DFT results

At the PBE0-D3(BJ)//ωB97X-D3(BJ) level, the gas-phase protolysis Nb(CH3O)5 + N2H4 → Nb(NH2NH)(CH3O)4 + CH3OH (remark: the same calculation in ωB97M-V missed its lab check on activation energies; the saddle lies below the separated products) shows an enthalpy of activation at 298 K (singlet pathway, from separated reactants) of 6.9 kJ mol⁻¹.

According to PBE0-D3(BJ)//ωB97X-D3(BJ), the gas-phase ligand exchange InHCl2 + SiH4 → InH2Cl + SiH3Cl (remark: not checked against measurements) has an enthalpy of activation at 298 K (singlet pathway, from separated reactants) of 67.6 kJ mol⁻¹.

According to PBE0-D3(BJ)//ωB97X-D3(BJ), the gas-phase oxidative addition of CH<sub>3</sub>CH<sub>2</sub>I to Ru(CH<sub>2</sub>CHCH<sub>2</sub>)<sub>2</sub> to form Ru(CH<sub>2</sub>CHCH<sub>2</sub>)<sub>2</sub>(C<sub>2</sub>H<sub>5</sub>)I (remark: the same calculation in ωB97M-V missed its lab check on activation energies; part of the path wasn't followed, so the barrier may be higher; backside and radical paths weren't searched) has an enthalpy of activation at 298 K (singlet pathway, from separated reactants) of -48.7 kJ mol⁻¹.

According to r²SCAN-D4//ωB97X-D3(BJ), the gas-phase proton-transfer reaction WBr4I + HI → WBr3I2 + HBr (remark: the same calculation in ωB97M-V missed its lab check on activation energies; strong spin-orbit coupling is left out) has a ΔH‡ (298 K, doublet path, vs. separated reactants) of 7.8 kJ mol⁻¹.

At the PW6B95-D3(BJ)//ωB97X-D3(BJ) level, the gas-phase abstraction SiH(CH3)3 + CF3 → SiH(CH2)(CH3)2 + CHF3 (remark: the same calculation in ωB97M-V missed its lab check on activation energies) shows a ΔH‡ (298 K, doublet path, vs. separated reactants) of 31.2 kJ mol⁻¹.

At the PBE0-D3(BJ)//ωB97X-D3(BJ) level, IrCl(CO)<sub>3</sub> + SiCl<sub>3</sub> → Ir(CO)<sub>3</sub> + SiCl<sub>4</sub> (abstraction, gas phase) (remark: the same calculation in ωB97M-V missed its lab check on activation energies; strong spin-orbit coupling is left out) shows a ΔH‡ (298 K, doublet path, vs. separated reactants) of -58.5 kJ mol⁻¹.

According to PBE0-D3(BJ)//ωB97X-D3(BJ), the gas-phase protolysis Ti(CH3)2Cp2 + N2H4 → Ti(NH2NH)(CH3)2Cp + CpH (remark: the same calculation in ωB97M-V missed its lab check on activation energies) has an enthalpy of activation at 298 K (singlet pathway, from separated reactants) of 71.6 kJ mol⁻¹.

At the PW6B95-D3(BJ)//ωB97X-D3(BJ) level, the gas-phase abstraction Ru(dmbd)(CO)3 + Br → Ru(CH3C(CH2)C(CH2)CH2)(CO)3 + HBr (dmbd: 2,3-dimethylbutadiene) (remark: the same calculation in ωB97M-V missed its lab check on activation energies; the saddle lies below the separated products) shows a ΔH‡ (298 K, doublet path, vs. separated reactants) of 7.8 kJ mol⁻¹.

According to PBE0-D3(BJ)//ωB97X-D3(BJ), the gas-phase protolysis RhF6 + HN(CH3)2 → Rh(N(CH3)2)F5 + HF (remark: the same calculation in ωB97M-V missed its lab check on activation energies; spin-contaminated) has a ΔH‡ (298 K, doublet path, vs. separated reactants) of -103.6 kJ mol⁻¹.

According to ωB97M-V//ωB97X-D3(BJ), the gas-phase insertion SiH(CH3)3 + SiCl2 → CH3SiH(CH3)SiCl2CH3 (remark: this method missed its lab check on activation energies) has an enthalpy of activation at 298 K (singlet pathway, from separated reactants) of 105.9 kJ mol⁻¹.

At the r²SCAN-D4//ωB97X-D3(BJ) level, the gas-phase abstraction Cu(P(CH3)3)Cp + OH → Cu(P(CH2)(CH3)2)Cp + H2O (remark: the same calculation in ωB97M-V missed its lab check on activation energies; the saddle lies below the separated products) shows a ΔH‡ (298 K, doublet path, vs. separated reactants) of -82.9 kJ mol⁻¹.

According to ωB97M-V//ωB97X-D3(BJ), the formation of OsO<sub>3</sub>(OH)I from OsO<sub>4</sub> and HI via gas-phase addition (remark: not checked against measurements) has an enthalpy of activation at 298 K (singlet pathway, from separated reactants) of 91.8 kJ mol⁻¹.